Computed values

crystal; space group; system; theory; remark; result
the gas-phase protolysis RuOF4 + HN(CH3)2 → RuO(N(CH3)2)F3 + HF; -; -; ωB97M-V//ωB97X-D3(BJ); -; "transmission coefficient κ (Eckart tunneling, highest TS, 100 °C) 1; transmission coefficient κ (Eckart tunneling, highest TS, 200 °C) 1; transmission coefficient κ (Eckart tunneling, highest TS, 300 °C) 1; transmission coefficient κ (Eckart tunneling, highest TS, 400 °C) 1"
o-HfO₂; Pca2₁; W_Hf, charge -3, spin 1/2, about C1 symmetry, nucleus: W with 5 O at 2.03 to 2.32 Å and 1 Hf at 2.92 Å, part of the defect and with the most spin; DFT-HSE06; "transition-metal guests' couplings missed their lab check; much of the isotropic part may be the PAW potential's error; the PAW potential made test molecules' isotropic parts too large; the electron may be partly the host's own; the orbital term is left out, and may be large; the isotropic part lacks core polarization; in a test radical the isotropic part was over 25% off the all-electron value"; "¹⁸³W A-tensor principal component with the smallest absolute value -42.0 MHz; intermediate-magnitude principal value of A(¹⁸³W) -69.9 MHz; largest-magnitude principal value of the ¹⁸³W hyperfine tensor -128 MHz"
the aqueous equilibrium [Ge(H2O)4]²⁺ + C4H4O6²⁻ ⇌ [Ge(C4H4O6)(H2O)] + 3 H2O; -; ligand, in any protonation state: L-tartrate; PBE0-D3(BJ)/SMD//B3LYP-D4 with no outer waters; "the same calculation in ωB97M-V/SMD missed its lab check; the method's mean absolute error on like measurements is 10.0 log units"; log10 of the association constant at 25 °C 27.5
GaSb; F4̄3m; in compression along [111], other stresses relaxed; HSE06 on r2SCAN geometries; "not checked against measurements; in r2SCAN an instability sets in before the peak"; estimated ideal compressive strength σ_c (stress at the r2SCAN peak strain) 16.5 GPa
corundum (Al₂O₃); -; (Ca_Al + La_Al) complex, in its lowest form at each charge; DD-r2SCAN; not checked against measurements; "transition level ε(0/-1) measured from the VBM 2.52 eV; pressure coefficient of the (0/-1) transition level relative to the valence band maximum 6 meV/GPa; linear pressure coefficient of E_CBM − ε(0/-1) 44 meV/GPa"
CH₃CH₂OH* → CH₃CH₂O* + H* on Ru(0001) at a DMPD precoverage of 1.3 nm⁻²; -; 1.59 nm² cell, dmpd: 2,4-dimethylpentadienyl; RPBE//rev-vdW-DF2; the reactant is unbound in this method, so this means little; activation energy (E_a) relative to the adsorbed reactant state 0.71 eV
B-N bond hydrolysis (aq) of the BN cluster model B(NH₂)(OH)-NHB(NH₂)₂; -; 3 further explicit waters, in pure water, associative path; PBE0-D3(BJ)/SMD//B3LYP-D4; "this method missed its lab check; in ωB97M-V/SMD it lies below a neighboring minimum, so is no barrier from that side"; "ΔG_TS1 relative to the sum of the isolated reactants (B–O bond making, T = 25 °C) 73.4 kJ mol⁻¹; Gibbs free energy of TS3 (H transfer) relative to the separated reactants at 25 °C 22.3 kJ mol⁻¹"
encounter complex for gas-phase conversion of RhH₂Cl and BH₃ into RhH₃ and BH₂Cl by ligand exchange; -; singlet; PBE0-D3(BJ)//ωB97X-D3(BJ); not checked against measurements; enthalpy minus the summed enthalpies of the isolated reactants, all at 298 K -185.2 kJ mol⁻¹
monoclinic ZrO₂; P2₁/c; (N_O + Ta_Zr) complex, charge -1, spin 1/2, on the O site with 4 Zr at a mean 2.21 Å, about C1 symmetry, nucleus: Zr with 6 O at 2.07 to 2.32 Å and 1 N at 2.19 Å, 3.26 Å from the atom with the most spin; DFT-HSE06; "hardly checked against measurements for such a metal; the isotropic part is numerically unsure by about 3 MHz; the isotropic part lacks core polarization"; isotropic hyperfine parameter a for zirconium-91 14.0 MHz
oxygen vacancy in amorphous indium–germanium oxide (In:Ge atomic ratio 5:1); -; -; HSE06 (relaxed in HSE06); "a learned potential made the glass; not checked against measurements; the RPA puts such levels lower in energy; some of its traps are shallow in r2SCAN, and may ionise in a larger cell; leaves out sites that trap nothing; at some sites another trap is over 1 eV lower"; "σ of ε(+2/0) over sites 0.32 eV; spread (1σ) of the +2/0 defect transition level over sites, once any downhill hop has occurred in each charge state 0.39 eV; standard deviation over sites of the +2/0 transition level, both charges at one site 0.34 eV"
m-HfO₂(1̄11) fluorinated to 18.3 F per nm²; -; "reaction Hf* + 4 F* + 3 Hacnac(g) → Hf vacancy + HfF(acnac)3(g) + 3 HF(g) (acnac = 4-iminopent-2-en-2-olate) at a top Hf atom (originally bonded to 6 F; already out on the surface, 6.3 Å from its lattice site), in a rebuilt form of the surface, 1.31 nm² cell"; ωB97M-V//r2SCAN+rVV10; "r2SCAN+rVV10 missed its lab check on which materials etch; the surface has many rebuilt forms, and lower ones may exist; the surface is metastable, as it has a lower form"; net reaction energy per atom removed 2.64 eV
Al; Fm3̄m; Cu-F complex (substitutional Cu and off-center substitutional F on two Al sites), 108-site supercell, 3.34 Å apart, on lattice sites 2.82 Å apart, sharing 1 host neighbour, F beside 3 Al; RPBE on rescaled r2SCAN geometries; "the same calculation in r2SCAN missed its lab check on indium's pairs in Cu and Ag; may include binding to the vacancy beside F; may not be converged with the k-mesh"; binding energy E_b (positive values indicate an attractive interaction) 0.027 eV
Au diffusion along the Cu(111)/Ti-terminated TiN(111) coincidence interface; -; matched at 4:3 surface cells, rotated by 30°, TiN strained by -2.4% and -2.4%; DFT-PBEsol; "the same calculation in r2SCAN missed its lab check; an idealized interface; may depend on the cell's width"; "diffusion barrier of the Au interstitial or interstitialcy along [1̄01] 0.95 eV; diffusion barrier of the Au interstitial or interstitialcy along [12̄1] 0.95 eV"
Ga dangling bond with three N back-bonds and added NH₂ near the Si₃N₄ interface on the polar faces of Al₀.₂₅Ga₀.₇₅N; -; 0.6 Å into the Al0.25Ga0.75N from interface 1, the metal face, (0001), of Al0.25Ga0.75N against Si3N4; DFT-r2SCAN; "one site in one model; the passivant also bonds to other atoms; its depth differs with its charge; this method missed its lab check"; "r(N-H) at charge 0 1.019 Å; harmonic N-H stretch wavenumber, charge state 0 3407 cm^-1; anharmonic N–H stretching frequency, charge state 0 3234 cm^-1; harmonic ν(N-D) at q = 0 2489 cm^-1; anharmonic N–D stretching-mode wavenumber (q = 0) 2397 cm^-1"
amorphous phase of InGaZnO₄ (3 K/ps quench); -; "Zn atom (neighbours O at 1.89, 2.00 and 2.07 Å; H at 1.56 Å; nearest metal Zn at 2.71 Å; 1.56 Å from the defect) at an O vacancy holding one H (charge -1; as H on metal; the missing O was bonded to 2 In and 1 Zn; nearest metals In at 1.8 Å, In at 1.9 Å, Zn at 2.2 Å, Ga at 3.3 Å and Zn at 3.5 Å)"; LAK ΔSCF on r2SCAN geometries; "not checked against measurements; a learned potential made the glass; it may ionize in a larger cell; metals trap two of the electrons, and in HSE06 such forms are almost never as stable as charge +1; without the cell's charged background, about 0.2 eV higher per unit of positive charge"; ΔBE(Zn 2p) relative to the Zn mean in the defect-free film 0.05 eV
amorphous indium gallium zinc oxide with an atomic ratio of In:Ga:Zn = 2:1:3; -; "Zn atom (bonded to 4 O; 2.57 Å from the defect) at an O vacancy (charge +2; the missing O was bonded to 2 In and 1 Zn; nearest metals Zn at 2.4 Å, Zn at 2.6 Å, In at 2.7 Å, In at 3.0 Å and In at 3.1 Å)"; DFT-r2SCAN; "not checked against measurements; a learned potential made the glass; without the cell's charged background, about 0.2 eV higher per unit of positive charge; with the core hole its sign may differ"; "Zn 1s binding energy shift without final-state effects, relative to the Zn average in the defect-free film -0.10 eV; initial-state contribution to the Zn 1s binding energy shift, referenced to the same atom with no defect present 0.10 eV"
2H-WSe₂; -; (N_Se + V_Se) complex, 2H polytype, at the measured lattice, charge -1, C1 symmetry, atom: the defect's N, with 3 W as neighbours; DFT-r2SCAN; the ground state's spin is unsure; "Einstein wavenumber ν̃_E in the stiffest direction with the remaining atoms held fixed 595 cm^-1; middle principal Einstein frequency of the atom with the rest of the lattice held fixed 575 cm^-1; Einstein-oscillator wavenumber ν̃_E for one atom vibrating along its axis of smallest force constant in an otherwise rigid lattice 530 cm^-1"
pristine Rh(111); -; band of the symmetric Hf-Cl stretch of Cl bonded to Hf and Rh (one mode per cell) at the reacting site after the step HfCl4 → HfCl3* + Cl*, 1.0 nm² cell; DFT-PBEsol; "not checked against measurements; the product may have lower forms"; IR intensity per cell with the field normal to the surface 1.9 km/mol
the reaction Ti(N(CH3)2)2Cl2(g) + 2 (CH3)2NNH2(g) → TiN(s) + 4 CH3NCH2(g) + 2 H2(g) + 1/6 N2(g) + 2 HCl(g) + 2/3 NH3(g); -; -; r2SCAN+rVV10//rev-vdW-DF2; this method missed its lab check, putting depositions too far uphill; "ΔE_rxn (electronic) 3.40 eV; thermodynamic driving force as ΔG of reaction at 200 °C, each gas at 1 bar -1.39 eV; thermodynamic driving force as ΔG of reaction at 300 °C, each gas at 1 bar -2.19 eV; thermodynamic driving force as ΔG of reaction at 400 °C, each gas at 1 bar -3.00 eV"
uncovered (110) surface of GeO₂ with the rutile structure; -; ordered monolayer of the carboxylic acid C7H6O2 (R-COOH → RCOO* + H*, R = phenyl, H* on a surface anion), 3.74 molecules per nm², 2 per cell; BEEF-vdW on rev-vdW-DF2 geometries; "not checked against measurements; sensitive to the slab's thickness"; reaction energy per molecule relative to the uncoated surface and gas-phase molecules (negative = favorable) -1.63 eV
a-In-Zn-O (cation ratio In:Zn = 1:1); -; "O atom (bonded to 1 In and 3 Zn; 3.68 Å from the defect) at an O vacancy holding one H (charge +1; as H on metal; the missing O was bonded to 1 In and 2 Zn; nearest metals Zn at 1.8 Å, In at 2.1 Å, Zn at 2.4 Å, Zn at 3.4 Å and Zn at 3.5 Å)"; HSE06 on r2SCAN geometries; "such values missed their lab check; a learned potential made the glass; the structure isn't a minimum in HSE06"; nuclear quadrupole coupling constant C_Q of ¹⁷O 3.31 MHz
amorphous indium gallium zinc oxide with an atomic ratio of In:Ga:Zn = 3:2:1; -; "Ga atom (bonded to 5 O; 2.38 Å from the defect) at an O vacancy with two H 2.1 and 4.1 Å away (charge +2; as one H on metal and a hydroxyl; the missing O was bonded to 1 In and 2 Ga; the metals nearest to the vacant site are Ga at 2.4 Å, In at 2.5 Å, Ga at 2.6 Å, In at 3.2 Å and In at 3.3 Å)"; LAK on r2SCAN geometries; "such values missed their lab check; a learned potential made the glass"; ⁷¹Ga quadrupole coupling constant (C_Q) 9.8 MHz
amorphous indium gallium zinc oxide with an atomic ratio of In:Ga:Zn = 1:3:6; -; "O atom (bonded to 1 In, 1 Ga and 1 Zn; to 1 In, 1 Ga and 2 Zn without the defect; 2.50 Å from the defect) at an O vacancy (charge +2; the missing O was bonded to 1 Ga and 2 Zn; nearest metals Zn at 2.3 Å, Zn at 2.4 Å, Ga at 2.5 Å, Zn at 2.9 Å and Ga at 3.0 Å)"; LAK on r2SCAN geometries; "such values missed their lab check; a learned potential made the glass"; nuclear quadrupole coupling constant C_Q of ¹⁷O 4.11 MHz
zinc monoxide (ZnO); -; technetium on the zinc site, minimum-energy configuration at every charge state; DFT-HSE06; not checked against measurements; "formation energy change ΔE_form at the VBM for defect charge +1 and a -1.5% hydrostatic change in cell volume 139 meV; formation energy change ΔE_form at the VBM for defect charge +1 and a +1.5% hydrostatic change in cell volume -140 meV; formation energy at -2% (001) biaxial strain relative to the unstrained crystal, charge state +1, Fermi level at the valence band maximum 401 meV; formation energy at +2% (001) biaxial strain relative to the unstrained crystal, charge state +1, Fermi level at the valence band maximum -397 meV; formation enthalpy change of the defect in charge state +1 with uniaxial loading along [100] to -1% strain, preferred orientation, Fermi energy at the valence-band edge 59 meV; formation enthalpy change of the defect in charge state +1 with uniaxial loading along [100] to +1% strain, preferred orientation, Fermi energy at the valence-band edge -66 meV"
MgO; Fm-3m; Pt on Mg's site, net spin 2 μB at charge 0 and 1 μB at charge -1; HISS; such values missed their lab check; free-to-bound emission linewidth at 0 K (hole capture in charge state -1) 0.71 eV
α-GaN; -; (B_Ga + Gaᵢ) complex, charge 0, spin 1/2, about Cs symmetry, nucleus: Ga with 3 N at 1.93 to 1.95 Å and 1 B at 2.02 Å, 2.74 Å from the atom with the most spin; DD-PBE0 on HSE06 geometries; -; "⁶⁹Ga nuclear quadrupole coupling eQV_zz/h 11.3 MHz; net spin within the atom's Voronoi cell 0.133 electrons"
fluorinated silicate glass (SiOF) containing 7 at.% F (Si₃₆F₈O₆₈ cell); -; reaction Si-F + H2S → Si-SH + HF of one molecule with one Si-F bond, at one 1.58 Å bond picked for a low transition state and for a low product, with the attacked Si bonded to 1 F and 3 O, and the leaving F to 1 Si, at the transition state; r2SCAN+rVV10; the glass is a bond-switching model; "wavenumber of the imaginary mode with the remaining glass immobilised 671 cm^-1; interatomic distance from the attacked Si center to the leaving-group F 1.95 Å; distance from the molecule-derived S to the attacked Si site 2.29 Å; S(molecule)–H(transferred) distance 1.52 Å; interatomic distance between the departing F and the migrating H 1.29 Å"
SiH₂I₂* → SiHI₂* + H* on Br-precovered, Si-terminated Mo₃Si(110) (7.4 Br/nm²); -; 1.35 nm² cell; RPBE//rev-vdW-DF2; "the layer rearranges into a higher form than its reference, and a lower one may exist; only an estimate, as no saddle converged; it binds differently on the clean surface"; ΔE_a,app (covered − clean), with gas-phase reference states 3.15 eV
4H-SiC; -; (P_C + Ti_Si) complex, 4H polytype, charge 0, spin 1/2, on the quasi-cubic site of C and the quasi-cubic site of Si, about Cs symmetry, nucleus: Ti with 4 C at 1.97 to 2.40 Å, 1 P at 2.36 Å and 1 Si at 2.63 Å, part of the defect and with the most spin; r2SCAN on HSE06 geometries; "not checked against measurements; not fully relaxed"; nuclear quadrupole coupling constant C_Q of ⁴⁷Ti -17.8 MHz
aqueous Al-Sb scission with H₃PO₄ as the etching species (AlCl₂(H₂O)-SbH₂ cluster for AlSb); -; 3 further explicit waters, etchant at 1 mol/L, a path on which the metal first binds the new group; PBE0-D3(BJ)/SMD//B3LYP-D4; "this method missed its lab check; the metal has fewer neighbors than in many solids, so may react far more easily than its film; the metal may hold too few waters; ωB97M-V's barriers on metals are below measured ones"; "Δ‡G at 25 °C (greatest increase from the reactants or any preceding local minimum) 46.1 kJ mol⁻¹; log10 of the Eyring rate constant per bond (s⁻¹) at 25 °C and 1 M etchant 4.7"
monoclinic Ga₂O₃; -; (Al_Ga + Zn_Ga) complex, charge 0, spin 1/2, on the Ga site with 4 O at a mean 1.84 Å and the Ga site with 6 O at a mean 2.00 Å, about C1 symmetry, nucleus: O with 1 Ga at 1.91 Å, 1 Al at 1.96 Å and 1 Zn at 2.03 Å, with the most spin; r2SCAN on HSE06 geometries; in a test radical the isotropic part was over 25% off the all-electron value; "isotropic ¹⁷O hyperfine constant A_iso -91.0 MHz; anisotropic ¹⁷O hyperfine coupling constant b (A∥ = a + 2b) -97.0 MHz"
tetragonal P42/nmc Hf₀.₅Zr₀.₅O₂ with Ga and P substituting 3.12% and 3.12% of the cations, respectively; -; stress-free, one quasi-random Hf15Zr15GaPO64 cell; r2SCAN+rVV10; -; "average effective coordination number of P 4.0; average bond length of P 1.564 Å; average effective coordination number of O 3.1; average bond length of O 2.092 Å"